Simulation summary

CaBiAuSe3 [P21/m] by r2SCAN+rVV10 → reflectance at 450 nm 44 %, reflectance at 550 nm 40 %, reflectance at 633 nm 36 %, reflectance at 650 nm 36 %
CuInHfSe4 [Imma] by r2SCAN meta-GGA → energy separation between the two highest valence bands 0.00 eV